formula  theory  distance to the nearest S atom (at its lowest site) [Å]  height above the clean surface's outermost atom (at its lowest site) [Å]  Bader charge (at its lowest site) [e]  magnitude of its Hirshfeld spin moment (at its lowest site) [μB]
lone osmium adatom on monolayer MoS2  r2SCAN+rVV10  2.21  1.12  0.40  1.11